Ga2In3Mg2 in P-1, no. 2 by DFT-r2SCAN -> 44 component of the elastic stiffness tensor in Voigt notation 21.2 GPa, 55 component of the elastic stiffness tensor in Voigt notation 25.2 GPa, 66 component of the elastic stiffness tensor in Voigt notation 20.3 GPa, 14 component of the elastic stiffness tensor in Voigt notation 0.5 GPa, 15 component of the elastic stiffness tensor in Voigt notation -3.1 GPa, 16 component of the elastic stiffness tensor in Voigt notation 5.7 GPa